At the DFT-HSE06 level, Ir_Al in wurtzite AlN (charge +1, spin 1/2, about C1 symmetry, nucleus: Ir with 4 N at 1.97 to 2.06 Å, part of the defect and with the most spin) (remark: transition-metal guests' couplings missed their lab check; much of the isotropic part may be the PAW potential's error; the PAW potential made test molecules' isotropic parts too large; the orbital term is left out, and may be large; the isotropic part lacks core polarization; in a test radical the isotropic part was over 25% off the all-electron value) shows an isotropic ¹⁹³Ir hyperfine coupling a of -59.4 MHz.